DFT results

HSEsol gives PtTeBr2 (P21/m) a computed E_gap of 1.62 eV. HSE06 gives GaAlSe3 (Cc) a computed E_gap of 2.33 eV.